Within r²SCAN, B6NbTa2Ti2 in Cmmm is found to have a plasma energy of 3.71 eV, a root-mean-square Fermi velocity of 5.47 ×10⁵ m/s, a ρλ of 20.4 ×10⁻¹⁶ Ω m², a minimum plasma energy ħω_p of 3.07 eV, a largest principal value of ωp of 4.51 eV and a best-axis ρλ of 14.5 ×10⁻¹⁶ Ω m².